Simulation summary

dissociative electron capture by SeCl yielding Se⁻ + Cl in the gas phase
functional: PBE0-D3(BJ)//ωB97X-D3(BJ)
remark: not checked against measurements
thermochemical threshold energy at 0 K: 0.82 eV

gas-phase dissociative electron attachment e⁻ + Fe(C2Me2)(CO)3 → Fe(CO)3⁻ + MeC≡CMe, C2Me2: 2-butyne
functional: r2SCAN-D4//ωB97X-D3(BJ)
remark: not checked against measurements; the double hybrid and the other functionals disagree; a ground state's spin is unsure
thermochemical threshold energy at 0 K: 0.20 eV

the gas-phase dissociative electron attachment e⁻ + HfF(OH)2 → Hf(OH)2 + F⁻
functional: ωB97M-V//ωB97X-D3(BJ)
remark: not checked against measurements
thermochemical threshold energy at 0 K: 3.23 eV

appearance of Cl⁺ from gaseous SnH3Cl under electron impact (co-products: SnH3 + 2 e⁻)
functional: PBE0-D3(BJ)//ωB97X-D3(BJ)
remark: not checked against measurements
thermochemical threshold energy at 0 K: 16.89 eV

dissociative electron ionisation of an isolated SiClI2 molecule into SiClI⁺, atomic iodine and 2 outgoing electrons
functional: PBE0-D3(BJ)//ωB97X-D3(BJ)
remark: not checked against measurements
thermochemical threshold energy at 0 K: 10.66 eV

electron-induced dipolar dissociation of gaseous CrS3 into S⁻ and rearranged CrS2⁺
functional: ωB97M-V//ωB97X-D3(BJ)
remark: not checked against measurements; unsure, as CCSD(T) disagrees; spin-contaminated
thermochemical threshold energy at 0 K: 7.08 eV

dissociative electron ionisation of an isolated HfHCl molecule into HfCl⁺, atomic hydrogen and 2 outgoing electrons
functional: PBE0-D3(BJ)//ωB97X-D3(BJ)
remark: not checked against measurements
thermochemical threshold energy at 0 K: 9.78 eV

the gas-phase dissociative ionization e⁻ + AlCl3(NHMe2) → AlCl3 + HNMe2⁺ + 2 e⁻
functional: CCSD(T)//ωB97X-D3(BJ)
remark: not checked against measurements
thermochemical threshold energy at 0 K: 10.18 eV

gas-phase ion-pair formation e⁻ + SnEt4 → SnEt3⁺ + C2H5⁻ + e⁻
functional: r2SCAN-D4//ωB97X-D3(BJ)
remark: not checked against measurements
thermochemical threshold energy at 0 K: 9.05 eV

the gas-phase dissociative ionization e⁻ + C2F5 → CF3CF + F⁺ + 2 e⁻, parent molecule: pentafluoroethyl radical
functional: PBE0-D3(BJ)//ωB97X-D3(BJ)
remark: not checked against measurements
thermochemical threshold energy at 0 K: 22.45 eV

gas-phase dissociative electron attachment e⁻ + CF3C≡CF → C3F3 + F⁻, parent molecule: tetrafluoropropyne
functional: ωB97M-V//ωB97X-D3(BJ)
remark: not checked against measurements
thermochemical threshold energy at 0 K: 1.65 eV

gas-phase dissociative ionization e⁻ + SiCpH → SiCp + H⁺ + 2 e⁻
functional: PBE0-D3(BJ)//ωB97X-D3(BJ)
remark: not checked against measurements
thermochemical threshold energy at 0 K: 16.59 eV